DFT results

PET-OMAD-S (machine-learned potential) run on Mg4SSeTe2 (space group No. 160) finished: Voigt–Reuss–Hill shear modulus = 13.33 GPa, Hill-averaged Young's modulus = 36.09 GPa, elastic stiffness c11 = 62.25 GPa, elastic stiffness c12 = 33.06 GPa, elastic stiffness c13 = 27.05 GPa, elastic stiffness c33 = 71.30 GPa
PBE run on Re2FeCu (space group Pmm2) finished: density of states within about 0.2 eV of the Fermi energy = 0.760 states/eV per atom, mean Fermi velocity ⟨vF⟩ = 3.688 10⁵ m/s, spin polarization ratio near the Fermi energy = -5.74 %, largest atomic spin magnetic moment = 1.673 μ_B
PBE run on AuIn (space group No. 123) (remark: doubtful) finished: mean Fermi velocity ⟨vF⟩ = 10.42 10⁵ m/s
r2SCAN run on Si4GeSn3 (space group No. 35) finished: ΔEf = 0.1 eV/atom
r2SCAN run on AgInO3 (space group No. 160) finished: theoretical electronic band gap = 0.0 eV
LDA run on TiSi2GeO8 (space group No. 2), same cell size and shape as SnSi2GeO8 (remark: doubtful) finished: electron effective mass = 1.98 m0
r2SCAN run on In2TeSe (space group No. 187) finished: theoretical lowest direct bandgap = 0.399 eV
MACE-MPA-0 (machine-learned potential) run on wurtzite AlSb, -1.2% biaxial strain parallel to (11-20) finished: energy relative to the unstrained structure = 2.447 meV atom⁻¹, mean in-plane normal stress in the tension-positive convention = -1.094 GPa
WC run on InGaN2 (space group No. 115) finished: volume = 13 Å³/atom
PBEsol run on MnGa2SnO6 (space group No. 187) finished: density of states within about 0.2 eV of the Fermi energy = 0.194 states/eV per atom, largest atomic spin magnetic moment = 3.344 μ_B
vdW-DF-cx run on CrNbCSi (space group No. 160) finished: magnetic moment per atom = 0.1 μ_B/atom
PET-MAD-S 1.6 (machine-learned potential) run on CuSnAl (space group No. 69) finished: Voigt–Reuss–Hill shear modulus = 26.00 GPa, Hill-averaged Young's modulus = 70.94 GPa